{"compound": "t-zirconium dioxide", "system": "arsenic-on-zirconium substitution (As_Zr)", "method": "r2SCAN with HSE06 band edges", "remark": "the host's gap may be too narrow; this method missed its lab check", "charge-state transition level (-1/+1) referenced to the VBM [eV]": 3.39, "charge-state transition level (-1/+1) under the CBM [eV]": 2.32}
{"compound": "La on W's site in free-standing monolayer 2H-WSe2", "method": "HSE06 hybrid DFT", "remark": "such values missed their lab check", "charge-state transition level (-2/-1) referenced to the VBM [eV]": 1.78, "charge-state transition level (-2/-1) under the CBM [eV]": 0.30, "vacuum-aligned ε(-1/-2) [eV]": -3.69}
{"compound": "zinc-blende boron phosphide", "space_group": "#216", "system": "titanium in an interstitial position (Ti_i)", "method": "HSE06 hybrid DFT", "remark": "a lower state may be missing; less sure for a partly filled d or f shell; this method missed its lab check", "charge-state transition level (+1/+2) referenced to the VBM [eV]": 0.37, "charge-state transition level (+1/+2) under the CBM [eV]": 1.60, "charge-state transition level (0/+1) referenced to the VBM [eV]": 1.35, "charge-state transition level (0/+1) under the CBM [eV]": 0.61, "charge-state transition level (-1/0) referenced to the VBM [eV]": 1.75, "charge-state transition level (-1/0) under the CBM [eV]": 0.21}
{"compound": "substitutional defect Fe_Mo in an unsupported 2H-MoS2 sheet one monolayer thick", "method": "r2SCAN+rVV10", "remark": "such values missed their lab check", "charge-state transition level (+1/+2) referenced to the VBM [eV]": -0.52, "charge-state transition level (+1/+2) under the CBM [eV]": 2.29, "vacuum-aligned ε(+2/+1) [eV]": -6.68, "charge-state transition level (0/+1) referenced to the VBM [eV]": 0.38, "charge-state transition level (0/+1) under the CBM [eV]": 1.39, "vacuum-aligned ε(+1/0) [eV]": -5.78}
{"compound": "C atom adsorbed on the surface of a freestanding 1T-PtSe2 monolayer", "method": "rev-vdW-DF2", "remark": "the same atoms are lower as another defect; such values missed their lab check", "charge-state transition level (0/+1) referenced to the VBM [eV]": 0.13, "charge-state transition level (0/+1) under the CBM [eV]": 1.17, "vacuum-aligned ε(+1/0) [eV]": -5.73, "charge-state transition level (-1/0) referenced to the VBM [eV]": 1.39, "charge-state transition level (-1/0) under the CBM [eV]": -0.09, "vacuum-aligned ε(0/-1) [eV]": -4.47}
{"compound": "4H-SiC", "space_group": "P63mc", "system": "interstitial Ir, net spin 1 μB at charge 0 and 0 μB at charge -1", "method": "r2SCAN meta-GGA", "remark": "this method missed its lab check", "charge-state transition level (-1/0) referenced to the VBM [eV]": 1.61, "charge-state transition level (-1/0) under the CBM [eV]": 1.00}
{"compound": "sinoite (disilicon dinitride oxide)", "system": "phosphorus in an interstitial position (P_i)", "method": "HSE06 hybrid DFT", "remark": "a lower state may be missing; the host's gap may be too narrow; this method missed its lab check", "charge-state transition level (-1/0) referenced to the VBM [eV]": 3.37, "charge-state transition level (-1/0) under the CBM [eV]": 3.22, "charge-state transition level (-3/-1) referenced to the VBM [eV]": 5.51, "charge-state transition level (-3/-1) under the CBM [eV]": 1.08}
{"compound": "o-hafnia", "space_group": "#29", "system": "hydrogen-oxygen pair (H_i–O_i), ground-state structure at each charge state q", "method": "HSE06 hybrid DFT", "remark": "not checked against measurements", "charge-state transition level (-1/+1) referenced to the VBM [eV]": 1.99, "pressure derivative of the (+1/-1) level position above the valence-band maximum [meV/GPa]": 3, "pressure coefficient of the (+1/-1) transition level relative to the conduction band, as depth below the CBM [meV/GPa]": 6}
{"compound": "alpha-aluminum oxide", "system": "cobalt in an interstitial position (Co_i), ground-state structure at each charge state q", "method": "r2SCAN meta-GGA", "remark": "not checked against measurements", "charge-state transition level (+2/+3) referenced to the VBM [eV]": 1.85, "pressure derivative of the (+3/+2) level position above the valence-band maximum [meV/GPa]": -3, "pressure coefficient of the (+3/+2) transition level relative to the conduction band, as depth below the CBM [meV/GPa]": 53}
{"compound": "periclase (magnesia)", "system": "sodium-vacancy pair (Na_Mg–v_Mg), ground-state structure at each charge state q", "method": "HSE06 hybrid DFT", "remark": "not checked against measurements", "charge-state transition level (-1/0) referenced to the VBM [eV]": 0.66, "pressure derivative of the (0/-1) level position above the valence-band maximum [meV/GPa]": 3, "pressure coefficient of the (0/-1) transition level relative to the conduction band, as depth below the CBM [meV/GPa]": 61}
{"compound": "low quartz (silicon dioxide)", "system": "mercury-on-silicon substitution (Hg_Si), net spin moment: 0 μB for charge 0, 1 μB for charge -1, metastable defect configuration for charge 0", "method": "HSE06 hybrid DFT", "charge-state transition level (-1/0) referenced to the VBM [eV]": 2.33, "charge-state transition level (-1/0) under the CBM [eV]": 5.49}
{"compound": "an extra Ru atom in fluorosilicate glass (SiOF) with 7% F", "system": "mean over cells' lowest sites", "method": "r2SCAN meta-GGA", "remark": "not checked against measurements; the glass is a bond-switching model", "charge-state transition level (+1/+2) referenced to the VBM [eV]": 1.37, "charge-state transition level (0/+1) referenced to the VBM [eV]": 3.73, "charge-state transition level (-1/0) referenced to the VBM [eV]": 4.69}
{"compound": "c-boron nitride", "system": "oxygen-vacancy pair (O_N–v_B), ground-state structure at each charge state q", "method": "r2SCAN meta-GGA", "remark": "not checked against measurements", "charge-state transition level (-2/-1) referenced to the VBM [eV]": 2.38, "pressure derivative of the (-1/-2) level position above the valence-band maximum [meV/GPa]": 6, "pressure coefficient of the (-1/-2) transition level relative to the conduction band, as depth below the CBM [meV/GPa]": -3}
{"compound": "an adatom of Bi on free-standing monolayer 1T-HfSe2", "method": "rev-vdW-DF2", "remark": "depends on the cell's size; such values missed their lab check", "charge-state transition level (-1/0) referenced to the VBM [eV]": 0.77, "charge-state transition level (-1/0) under the CBM [eV]": -0.20, "vacuum-aligned ε(0/-1) [eV]": -4.92}
{"compound": "ZnInGaO4 (indium gallium zinc oxide)", "space_group": "#160", "system": "silver in an interstitial position (Ag_i)", "method": "DD-RSH-CAM + a hydrogenic model with r2SCAN's band mass", "remark": "a lower state may be missing; less sure for a partly filled d or f shell; the host's gap may be too wide; this method missed its lab check", "charge-state transition level (0/+1) referenced to the VBM [eV]": 4.44, "charge-state transition level (0/+1) under the CBM [eV]": 0.03}
{"compound": "diamond cubic Si", "space_group": "Fd-3m", "system": "interstitial N, net spin 1 μB at charge 0 and 0 μB at charge -1, in a metastable form at charge 0", "method": "HSE06 hybrid DFT", "charge-state transition level (-1/0) referenced to the VBM [eV]": 0.36, "charge-state transition level (-1/0) under the CBM [eV]": 0.78}